electron-attachment-induced C2H4 loss from gas-phase HfF4(C2H4) giving HfF4⁻
functional: PBE0-D3(BJ)//ωB97X-D3(BJ)
remark: not checked against measurements
thermochemical threshold at 0 K: -0.08 eV

gas-phase dissociative electron attachment e⁻ + MoCp(CO)2 → Mo(CO)2⁻ + Cp
functional: r2SCAN-D4//ωB97X-D3(BJ)
remark: not checked against measurements
thermochemical threshold at 0 K: 2.82 eV

gas-phase dissociation ZrMeCl3 → ZrMeCl2 + Cl
functional: CCSD(T)//ωB97X-D3(BJ)
remark: not checked against measurements
bond dissociation energy at 0 K: 5.12 eV

TiSi(210) surface reaction SiBr3I* → SiBr2I* + Br* (Si-terminated slab, cell edges b < c < a)
functional: optB88-vdW//rev-vdW-DF2
remark: not checked against measurements
ΔE_rxn (species adsorbed separately): -1.99 eV

interstitial H2 molecule in 4:1:1 amorphous In-Ga-Zn oxide (ratio In:Ga:Zn), Fermi level at the CBM, referenced to gas-phase H2
functional: r2SCAN
remark: a learned potential made the glass; not checked against measurements
standard deviation in the energy of formation of non-dissociated H2 across sites adjoining voids (net charge 0): 0.16 eV

AlH(NiPr2) + H⁻ channel of DEA to gaseous AlH2(NiPr2)
functional: r2SCAN-D4//ωB97X-D3(BJ)
remark: not checked against measurements
thermochemical threshold at 0 K: 2.76 eV

elementary step CH3CH(CH3)NC(CH3)NC(CH)CH3* → CH3CH(CH3)NC(CH3)N* + CH3CCH* on CoSi(100) with mixed Co/Si termination
functional: harmonic transition-state theory on RPBE//rev-vdW-DF2
lg(k_fwd/s⁻¹) at 200 °C: 9.3
lg(k_fwd/s⁻¹) at 300 °C: 10.1
lg(k_fwd/s⁻¹) at 400 °C: 10.6
log₁₀(k_−1/s⁻¹), reverse step, per site with θ = 1 for each reacting adsorbate, T = 300 °C: 4.9

wurtzite ZnO (P63mc, no. 186), F_i diffusion, path: the lowest for long-range travel within one plane, charge -1
functional: r2SCAN
remark: not checked against measurements
migration barrier E_m: 0.69 eV

unsupported (001) thin film of brookite-phase TiO2 with 10 cation layers, hkl relative to a 9.2 Å × 5.4 Å × 5.1 Å cell, unpassivated
functional: r2SCAN+rVV10
remark: not checked against measurements
surface stress σ_s parallel to the 5.44 Å side of the cell (+ tensile, − compressive): -1.00 N/m
surface stress τ transverse to the 5.44 Å unit-cell edge (τ > 0 tensile): -1.43 N/m
shear surface stress along the 5.44 Å cell edge (absolute value): 0.04 N/m

the aqueous cleavage of the Zn-O bond of Zn(OH)(H2O)2-OGa(OH)2(H2O) (a cluster model of an oxide of In, Ga, Zn or Sn, such as IGZO or ITO) by HF, 3 further explicit waters, etchant at 1 mol/L, a path on which the metal first binds the new group
functional: ωB97M-V/C-PCM//B3LYP-D4
remark: this method missed its lab check; includes the metal's uptake of water; the metal may hold too few waters; forms with a further bridge, which can be much lower, were left out
ΔG of the reactant complex vs. separated reactants (25 °C): -24.4 kJ/mol
Gibbs free energy of the first transition state (Zn-F bond formation) relative to the separated reactants at 25 °C: -11.4 kJ/mol
free energy at 25 °C of the intermediate with the bond unbroken and a new non-aqua ligand on the metal centre, relative to the isolated reactants: -36.1 kJ/mol
Gibbs energy of the Zn–O cleavage transition state (TS2) at 25 °C measured from the reactants at infinite separation: -17.2 kJ/mol
ΔG of the product complex vs. separated reactants (25 °C): -25.5 kJ/mol

amorphous Si36F8O68 representing fluorosilicate glass (SiOF) with 7 at.% F, reaction Si-F + H2O → Si-OH + HF of one molecule with one Si-F bond, for a single 1.58 Å bond judged typical, the attacked silicon binding fluorine at 1.58 Å and three oxygen atoms at 1.60, 1.62 and 1.62 Å, the leaving fluorine binding 1 Si
functional: transition-state theory on r2SCAN+rVV10
remark: not checked against measurements; the glass is a bond-switching model; may be several orders of magnitude too high; no tunnelling or back reaction
log10(k/s⁻¹) at 25 °C, with the molecule already next to the bond: -9.7
decadic logarithm of the rate in s⁻¹, normalised per bond, with the dissolved molecules in equilibrium with 1 bar of gas at 25 °C: -9.9

adsorbed layer of H atoms on Ru(0001), 1.02 nm² surface supercell
functional: r2SCAN+rVV10//rev-vdW-DF2
average formation energy per adsorbed species at 15.7 per square nanometre, relative to H2 in the gas phase: -0.66 eV
average formation energy per adsorbed species at 17.7 per square nanometre, relative to H2 in the gas phase: -0.57 eV
average formation energy per adsorbed species at 21.6 per square nanometre, relative to H2 in the gas phase: -0.44 eV
average formation energy per adsorbed species at 23.6 per square nanometre, relative to H2 in the gas phase: -0.40 eV